Calculated properties

According to PBEsol, tetragonal CuIr2Ta (space group I4/mmm, no. 139) has a formation energy from the elements of -0.43 eV per atom.
At the mBEEF level, monoclinic CsKO2Pd (space group C2/m, no. 12) shows a calculated smallest valence-to-conduction band gap at the same k-point of 2.029 eV.
According to r²SCAN, orthorhombic NbW2 (space group Cmmm, no. 65) (at the lattice parameters of W2Mo) has an electrical resistivity at 300 K of 3.6 uOhm cm.
At the EAM (force field) level, cubic NiTi2W (space group Fm-3m, no. 225) shows an isotropic aggregate V_P of 4.963 km s⁻¹, a S-wave velocity of the polycrystalline material of 2.301 km s⁻¹ and a θ_D from the mean sound velocity of 307.7 K.
At the PET-MAD-S 1.6+D3(BJ) (machine-learned potential) level, tetragonal CdCs2H4 (space group I4/mmm, no. 139) shows a VRH shear modulus G of 11.44 GPa, an aggregate Young's modulus Y (VRH) of 28.80 GPa, an elastic stiffness coefficient c11 of 35.80 GPa, an elastic stiffness coefficient c12 of 11.02 GPa, an elastic stiffness coefficient c13 of 11.75 GPa and an elastic stiffness coefficient c33 of 38.52 GPa.
According to r²SCAN, rhombohedral BiKO6Sc2 (space group R3, no. 146) (at p = 8 GPa) (remark: without LO-TO splitting) has a highest optical phonon frequency at Γ of 727 cm^-1.
At the r2SCAN+D4 level, rhombohedral CaFHO (space group R3m, no. 160) (biaxially strained by -0.8% in the (0001) plane) shows a lowest ω_opt(Γ) (< 0 if imaginary) of 250.7 cm^-1, a relative permittivity ε_r (electronic contribution, averaged over directions) of 2.189 and a long-wavelength refractive index n_∞ averaged over polarisation directions of 1.480.
According to HISS, β-AlNi (remark: without LO-TO splitting) has a highest optical phonon frequency at Γ of 298 cm^-1.
At the HSE06 level, orthorhombic Pd3Rb2Se4 (space group Fmmm, no. 69) shows a calculated smallest valence-to-conduction band gap at the same k-point of 1.993 eV.
At the rSCAN level, In (space group Cmcm) (remark: doubtful: it includes the strain energy of another functional's geometry) shows an energy per atom referenced to the I4/mmm structure of 7.60 meV/atom.
At the revTPSS level, Cs2MgH4 (space group I4/mmm) shows a formation energy from the elements of -0.34 eV per atom.
At the HSE06 level, tetragonal CuFeZn6 (space group P4/mmm, no. 123) (remark: not the ground state) shows a mean density of states in a window of roughly ±0.2 eV centred on E_F of 0.251 states/eV per atom, a spin polarization near E_F of -29.35 % and a largest local magnetic moment (spin contribution) of 2.950 Bohr magnetons.
At the BLYP level, rhombohedral CdHg3S5Sn (space group R3m, no. 160) (remark: doubtful: the gap is so narrow that the bands may be crossed or inverted) shows a calculated smallest valence-to-conduction band gap at the same k-point of 0.349 eV.
According to r²SCAN, rhombohedral BiI6In2Rb (space group R3, no. 146) has an effective mass of electrons of 1.48 m_e.
According to PBEsol, tetragonal InMnV (space group I4mm, no. 107) has a mean density of states in a window of roughly ±0.2 eV centred on E_F of 1.064 states/eV per atom, a Fermi-surface average of v_F of 2.041 10⁵ m/s, a VRH shear modulus G of 79.09 GPa, an aggregate Young's modulus Y (VRH) of 205.1 GPa, an elastic stiffness coefficient c11 of 278.3 GPa and an elastic stiffness coefficient c12 of 125.9 GPa.
According to PBEsol, rhombohedral Na4P2Ra (space group R-3m, no. 166) ([1-100] axis strained uniaxially by -1%) has an atomic volume of 25.6 Å^3/atom.
At the LDA level, CsAgSe (space group P4/nmm) shows a lowest ω_opt(Γ) (< 0 if imaginary) of 12.03 cm^-1.
According to HSE06, trigonal AuNi2Sn2 (space group P3m1, no. 156) (at p = 3 GPa) has a lowest ω_opt(Γ) (< 0 if imaginary) of 73.21 cm^-1.
According to r2SCAN+SOC, monoclinic BaS3Ti (space group C2/m, no. 12) has a formation energy from the elements of -1.97 eV per atom.
According to PBEsol, Cu2CdSiO3Se (space group Cm) has a lowest ω_opt(Γ) (< 0 if imaginary) of 58.72 cm^-1.
According to PBEsol, Ba4Se2STe (space group Pmmm) has a relative permittivity ε_r (electronic contribution, averaged over directions) of 5.619 and a long-wavelength refractive index n_∞ averaged over polarisation directions of 2.370.
According to HSE06, rhombohedral Al5InP6 (space group R3, no. 146) has a calculated smallest valence-to-conduction band gap at the same k-point of 2.933 eV.
According to PBEsol, triclinic Cd2Mg4Se5Te (space group P1, no. 1) has a relative permittivity ε_r (electronic contribution, averaged over directions) of 5.700 and a long-wavelength refractive index n_∞ averaged over polarisation directions of 2.388.
At the PET-OMAD-S (machine-learned potential) level, tetragonal AgAu5Zn (space group P4/mmm, no. 123) (remark: without LO-TO splitting) shows a highest optical phonon frequency at Γ of 215 cm^-1.